formula & space group & case & functional & remark & result \\
\hline
hcp Ca & P63/mmc & (0001) surface, 19.2 Å film & r²SCAN+D4 & - & density of states within about 0.2 eV of the Fermi level 1.302 states/eV per atom \\
Ba2MgZn3Si4 & P-4m2 & - & DFT-r2SCAN & - & density of states within about 0.4 eV of the Fermi level 0.239 states/eV per atom \\
CaCuAs & I4₁md & (110) facet, 4.3-Å-thick slab & r²SCAN+D3(BJ)-ATM+SOC & doubtful: it includes the strain energy of another functional's geometry & surface energy 1.04 J/m2 \\
KAs & P2₁2₁2₁ & (001) facet, 11.5-Å-thick slab & HISS & - & theoretical band gap 1.48 eV \\
Y₆Au₅Sn & Cmmm & - & DFT-PBEsol & - & bulk modulus 90 GPa \\
Sc2Al3Ge2 & - & (100) film, about 10 Å thick (on the ordered crystal's own axes) & mBEEF & - & density of states within about 0.2 eV of the Fermi level 0.533 states/eV per atom \\
Na₂CdSnCl₆ & R3 & Clᵢ⁰ center, 40-atom simulation cell, with respect to the elemental phases & r²SCAN+rVV10 & - & formation energy 0.47 eV \\
Li2TiN2 & P-3m1 & neutral Ti vacancy, 45-atom cell & DFT-PBEsol & doubtful: the moment doesn't fit the electron count, so bands are partly filled on this k-mesh & net spin moment of the cell 0.781 μB; largest spin moment on one atom 0.089 μB \\
Ge₇SbSSe₆Te & P1 & middle pair & TM & doubtful: it includes the strain energy of another functional's geometry & interaction energy of the pair (negative for attraction) -0.058 eV \\
La₂PdPtGa₄Al₈ & I4/mmm & - & PET-MAD-S 1.6 (machine-learned potential) & - & bulk modulus 86 GPa \\
Hf₆Zr₂C₄N & C2/m & - & DFT-r2SCAN & - & energy of mixing from Hf8C4N and Zr8C4N in the R-3m structure -0.898 meV/atom \\
Sb2Te3 & - & sheet & TASK & - & electron affinity 3.86 eV \\
HfNbNiSi₂ & C2/m & V_Hf⁰ center, 30-atom host supercell & r²SCAN+SOC & - & density of states within about 0.4 eV of the Fermi level 0.474 states/eV per atom \\
Y₈Zn₂In & C2/m & (110) facet, 14.4-Å-thick slab & BEEF-vdW & - & work function 2.99 eV \\
Ca₂SnO₄ & Pbam & P_O center (4-fold site), 1 out of 16 & DFT-PBEsol & - & substitution energy 6.11 eV \\
Sc5Bi & Cmmm & (100) surface, 4.5 Å film & DFT-HSE06 & - & density of states within about 0.2 eV of the Fermi level 1.252 states/eV per atom \\